DFT results

Q: What does DFT (PBE) give for Nb substituting for Ti (site 1 of 2) in HfTi3O8 (Cmmm) (1 in 6)?
A: The energy of substitution is 1.22 eV.

Task: estimate the DFT (PBEsol) result for P substituting for C (site 1 of 2) in 4H-SiC (P63mc) (under -1.6% of biaxial strain in the (0001) plane, 1 in 16) (remark: doubtful).
Answer: energy of substitution 3.21 eV

Q: What does DFT (PBEsol) give for nitrogen substituting for carbon (N_{C}) in rocksalt vanadium monocarbide (Fm3̄m) (substituted fraction x = 1/16)?
A: The energy of substitution is -1.46 eV.

Q: What does DFT (PBEsol) give for S substituting for N (site 5 of 6) in Sc3InGa2N6 (P3m1) (1 in 24)?
A: The energy of substitution is 1.59 eV.

Task: estimate the DFT (PBEsol) result for arsenic substituting for germanium (As_{Ge}) (site 4 of 5) in ordered Ge₀.₆₂₅Si₀.₃₇₅ (P3m1) (substituted fraction x = 1/45) (remark: doubtful: it includes the strain energy of another functional's geometry).
Answer: energy of substitution 0.38 eV

Task: estimate the LAK result for tungsten substituting for tantalum (W_{Ta}) (3-fold site) in Ta₂NbN₃ (P6̄) (substituted fraction x = 1/12) (remark: doubtful: it includes the strain energy of another functional's geometry).
Answer: energy of substitution 1.93 eV

Task: estimate the WC result for silicon substituting for antimony (Si_{Sb}) in In₃P₂Sb (P3m1) (substituted fraction x = 1/4) (remark: doubtful: it includes the strain energy of another functional's geometry).
Answer: energy of substitution 0.59 eV

Task: estimate the MACE-MPA-0+D3(BJ) (machine-learned potential) result for germanium substituting for gallium (Ge_{Ga}) (site 2 of 2) in In₂GaSe₃ (P1) (substituted fraction x = 1/6).
Answer: energy of substitution 0.86 eV

Task: estimate the SevenNet-l3i5 (machine-learned potential) result for P substituting for S in Hf2S (P63/mmc) (1 in 8).
Answer: energy of substitution 0.87 eV

Q: What does DFT (PBEsol) give for cadmium substituting for aluminum (Cd_{Al}) in rhombohedral BiAlO₃ (R3c) (substituted fraction x = 1/8) (remark: doubtful)?
A: The energy of substitution is 7.32 eV.

Q: What does MACE-MPA-0 (machine-learned potential) give for antimony substituting for zirconium (Sb_{Zr}) in ZrSeF₂ (P4/mmm) (substituted fraction x = 1/8)?
A: The energy of substitution is 5.28 eV.

Task: estimate the PET-OMAD-S (machine-learned potential) result for gallium substituting for tin (Ga_{Sn}) (site 1 of 2) in HfSn₂SiO₈ (Cmm2) (substituted fraction x = 1/8).
Answer: energy of substitution 0.67 eV

Task: estimate the r2SCAN meta-GGA result for Bi substituting for Ge in Si3C2Ge (P21) (1 in 4).
Answer: energy of substitution 2.45 eV

Q: What does DFT (PBEsol) give for Hf substituting for Ti in TiNi3As4 (P-3m1) (1 in 4)?
A: The energy of substitution is -0.02 eV.

Task: estimate the optB88-vdW result for Nb substituting for V in VWN2 (Imm2) (1 in 8) (remark: doubtful: it includes the strain energy of another functional's geometry).
Answer: energy of substitution 0.62 eV

Q: What does MACE-MPA-0 (machine-learned potential) give for platinum substituting for iron (Pt_{Fe}) in cubic Laves phase HfFe₂ (substituted fraction x = 1/16)?
A: The energy of substitution is -0.73 eV.

Task: estimate the DFT (PBE) result for yttrium substituting for zirconium (Y_{Zr}) in ordered Hf₀.₅Zr₀.₅O₂ (I4₁/a) (substituted fraction x = 1/4) (remark: doubtful: it includes the strain energy of another functional's geometry).
Answer: energy of substitution 2.06 eV

Q: What does r2SCAN meta-GGA give for nitrogen substituting for oxygen (N_{O}) (site 4 of 4) in MgZn₂O₃ (Pmm2) (substituted fraction x = 1/24)?
A: The energy of substitution is 5.33 eV.

Task: estimate the PET-MAD-S 1.6+D3(BJ) (machine-learned potential) result for scandium substituting for yttrium (Sc_{Y}) in yttrium orthoniobate (YNbO₄) (P2/c) (substituted fraction x = 1/4).
Answer: energy of substitution 0.99 eV

Q: What does DFT (PBEsol) give for iron substituting for chromium (Fe_{Cr}) in a sheet of chromium silicon tritelluride (CrSiTe₃) (substituted fraction x = 1/6) (remark: doubtful)?
A: The energy of substitution is 0.65 eV.

Task: estimate the DFT (PBEsol) result for phosphorus substituting for carbon (P_{C}) (site 2 of 2) in Ta₂NbC₃ (C2/m) (substituted fraction x = 1/15).
Answer: energy of substitution 1.58 eV

Task: estimate the PET-OMat-S (machine-learned potential) result for I substituting for Se in Sn2S3Se (P3m1) (1 in 4) (remark: doubtful: it includes the strain energy of another functional's geometry).
Answer: energy of substitution 0.08 eV

Q: What does DFT (PBE) give for zinc substituting for gold (Zn_{Au}) in CsCl-type MgAu (substituted fraction x = 1/16) (remark: doubtful)?
A: The energy of substitution is 0.93 eV.

Task: estimate the DFT (PBEsol) result for mercury substituting for aluminum (Hg_{Al}) in AlInGa₂O₆ (R3) (substituted fraction x = 1/4).
Answer: energy of substitution 8.89 eV